DFT-PBEsol gives MgAuO2 in Cmmm a bulk modulus B0 of 148 GPa.
DFT-PBEsol gives barium calcium arsenide (BaCaAs₂) in P-6m2, No. 187 a bulk modulus B0 of 43 GPa.
DFT (r2SCAN) gives Zr2Si2TeSe in P4mm a bulk modulus B0 of 46 GPa.
SevenNet-l3i5 (machine-learned potential) predicts that Ta₂VIr₃Rh₃Co₃ in P-1, No. 2 has a bulk modulus B0 of 261 GPa.